DD-RSH-CAM run on In3GaAlP5 (Cm), at 2 GPa finished: calculated E_g = 2.15 eV
HSE06 hybrid DFT run on SnSb2Te4 (R-3m), uniaxial strain ∥ [1-100]: -1.5%, transverse dimensions constant finished: calculated E_g = 0.48 eV
r²SCANh+SOC run on MgGa2HfO6 (R3) finished: calculated E_g = 5.26 eV
M06-HF run on ordered Sc0.5Al0.5YN2 (I-4) finished: calculated E_g = 8.47 eV